First-principles data

B3LYP-D4/C-PCM run on second intermediate in the aqueous cleavage of the Si-P bond of SiF3-PH2 (a cluster model of phosphorus-doped silicon) by OH⁻, 3 further explicit waters, etchant at 1 mol/L, associative path; at this point: with the bond broken and a new group on the center finished: d(Si–P) for the bond to the leaving group = 4.159 angstrom, new Si–O bond length = 1.576 angstrom, ∠(new ligand–central atom–leaving group) = 36 °